Task: estimate the rigid-ion Morse (force field) result for CaZrGe2O7 (C2).
Answer: highest Gamma-point phonon wavenumber of the calculated cell 976.0 1/cm

Task: estimate the PET-MAD-S 1.6 (machine-learned potential) result for Sn5PbSe2S4 (C2).
Answer: highest Gamma-point phonon wavenumber of the calculated cell 207.8 1/cm

Task: estimate the DFT-PBEsol result for NaK2P (P6_3mc).
Answer: highest Gamma-point phonon wavenumber of the calculated cell 210.9 1/cm

Q: What does PET-OMAD-S (machine-learned potential) give for SnAu4SiSb2 (Imma)?
A: The highest Gamma-point phonon wavenumber of the calculated cell is 250.9 1/cm.

Q: What does DFT-PBEsol give for Zn5Te2SSe2 (P1)?
A: The highest Gamma-point phonon wavenumber of the calculated cell is 292.9 1/cm, the mixing enthalpy with respect to C2 Zn5S3Se2 and C2 Zn5Te3Se2 is 11.84 meV atom⁻¹ and the reciprocal of the direction-averaged inverse hole effective mass is 0.248 m0.

Task: estimate the MACE-MPA-0 (machine-learned potential) result for Li2InSbSe4 (I-4m2).
Answer: highest Gamma-point phonon wavenumber of the calculated cell 179.9 1/cm

Task: estimate the HSEsol result for K2CsI2Br (Cmmm).
Answer: highest Gamma-point phonon wavenumber of the calculated cell 123.0 1/cm and mixing enthalpy with respect to I4/mmm CsK2Br3 and I4/mmm CsK2I3 19.07 meV atom⁻¹

Q: What does SevenNet-l3i5+D3(BJ) (machine-learned potential) give for PbBa3O4 (Amm2)?
A: The highest Gamma-point phonon wavenumber of the calculated cell is 370.0 1/cm.

Q: What does PET-OMAD-S (machine-learned potential) give for Sn3AuLi2Sr3 (R32)?
A: The highest Gamma-point phonon wavenumber of the calculated cell is 356.0 1/cm.

Task: estimate the MACE-MPA-0 (machine-learned potential) result for Ba3AsPO2Se6 (P3m1).
Answer: highest Gamma-point phonon wavenumber of the calculated cell 995.3 1/cm

Q: What does DFT-PBEsol give for CaUO4 (R-3m)?
A: The highest Gamma-point phonon wavenumber of the calculated cell is 691.0 1/cm.

Q: What does MACE-MPA-0 (machine-learned potential) give for CoAgAl2 (Cmme)?
A: The highest Gamma-point phonon wavenumber of the calculated cell is 389.9 1/cm.

Task: estimate the SevenNet-0 (machine-learned potential) result for Cs3TlGa2O6 (C2/m).
Answer: highest Gamma-point phonon wavenumber of the calculated cell 459.0 1/cm and mixing enthalpy with respect to R-3m CsTlO2 and R-3m CsGaO2 6.955 meV atom⁻¹

Task: estimate the MACE-MPA-0 (machine-learned potential) result for Pt2NiI9 (P321).
Answer: highest Gamma-point phonon wavenumber of the calculated cell 146.6 1/cm

Q: What does SevenNet-l3i5 (machine-learned potential) give for Zn8Cd2Se3S5Te2 (C2)?
A: The highest Gamma-point phonon wavenumber of the calculated cell is 281.5 1/cm and the mixing enthalpy with respect to Imm2 CdZn4Se4Te and Imm2 CdZn4S4Te is 7.033 meV atom⁻¹.

Task: estimate the MACE-MPA-0+D3(BJ) (machine-learned potential) result for Te4O4Se3S (Cm).
Answer: highest Gamma-point phonon wavenumber of the calculated cell 563.8 1/cm and mixing enthalpy with respect to P21/m TeOSe and P21/m TeOS -2.453 meV atom⁻¹

Task: estimate the DFT-r2SCAN result for SnTiSrBaO6 (F-43m).
Answer: highest Gamma-point phonon wavenumber of the calculated cell 794.2 1/cm

Q: What does PET-OMat-S (machine-learned potential) give for TiWCoPtSi4 (Cm)?
A: The highest Gamma-point phonon wavenumber of the calculated cell is 425.8 1/cm.

Q: What does DFT-PBEsol give for TlK2PO4 (I-42m)?
A: The highest Gamma-point phonon wavenumber of the calculated cell is 954.4 1/cm.

Task: estimate the EAM (force field) result for Cu6Au5Ag4 (R3).
Answer: highest Gamma-point phonon wavenumber of the calculated cell 219.4 1/cm and mixing enthalpy with respect to P-3m1 Au3Cu2 and P-3m1 Ag3Cu2 14.62 meV atom⁻¹

Q: What does DFT-HSE06 give for GaRu3 (P6_3/mmc)?
A: The highest Gamma-point phonon wavenumber of the calculated cell is 256.6 1/cm.

Q: What does SevenNet-0 (machine-learned potential) give for Ta3CuAu2Zn6 (Cmmm)?
A: The highest Gamma-point phonon wavenumber of the calculated cell is 210.2 1/cm and the mixing enthalpy with respect to P4/mmm TaCuZn2 and P4/mmm TaAuZn2 is -10.91 meV atom⁻¹.

Task: estimate the EAM (force field) result for Ti4Ni5Ag3Al4 (P-43m).
Answer: highest Gamma-point phonon wavenumber of the calculated cell 274.9 1/cm and mixing enthalpy with respect to Fm-3m TiAg2Al and Fm-3m TiNi2Al 52.66 meV atom⁻¹

Task: estimate the GFN1-xTB (tight binding) result for Pb6STe2Se3 (C2/m).
Answer: highest Gamma-point phonon wavenumber of the calculated cell 243.8 1/cm and mixing enthalpy with respect to C2/m Pb6STe5 and C2/m Pb6SSe5 -7.661 meV atom⁻¹

Q: What does DFT-PBEsol give for SnCs2Br3ClI2 (Fmm2)?
A: The highest Gamma-point phonon wavenumber of the calculated cell is 259.9 1/cm and the mixing enthalpy with respect to I4/mmm Cs2SnBr4I2 and I4/mmm Cs2SnCl4I2 is 1.463 meV atom⁻¹.

Q: What does SevenNet-0 (machine-learned potential) give for ordered AlSb0.375P0.625 (C2)?
A: The highest Gamma-point phonon wavenumber of the calculated cell is 419.2 1/cm and the mixing enthalpy with respect to P42/mnm AlP and P42/mnm AlSb is 68.42 meV atom⁻¹.

Task: estimate the PET-OMat-S (machine-learned potential) result for Sn2InAu4Sb (Pmm2).
Answer: highest Gamma-point phonon wavenumber of the calculated cell 122.6 1/cm

Task: estimate the PET-OMat-S (machine-learned potential) result for Hg3Zn3Ni8Ge2 (Amm2).
Answer: highest Gamma-point phonon wavenumber of the calculated cell 242.1 1/cm

Q: What does DFT-r2SCAN give for NiCu3Co6Ru6 (Fmm2) (remark: doubtful)?
A: The highest Gamma-point phonon wavenumber of the calculated cell is 273.4 1/cm and the mixing enthalpy with respect to Pmm2 Ru3Co3Cu2 and Pmm2 Ru3Co3Ni2 is 2.723 meV atom⁻¹.

Q: What does SevenNet-l3i5 (machine-learned potential) give for SnCaSrO4 (Cmcm)?
A: The highest Gamma-point phonon wavenumber of the calculated cell is 762.1 1/cm.

Q: What does MACE-MPA-0 (machine-learned potential) give for Ni4MoTa5Ru6 (Fmm2)?
A: The highest Gamma-point phonon wavenumber of the calculated cell is 197.7 1/cm and the mixing enthalpy with respect to P4mm Ru3Mo3Ni2 and P4mm Ru3Ta3Ni2 is -19.21 meV atom⁻¹.

Q: What does PET-OMat-S (machine-learned potential) give for Mo2BaO6 (P-31m)?
A: The highest Gamma-point phonon wavenumber of the calculated cell is 718.8 1/cm.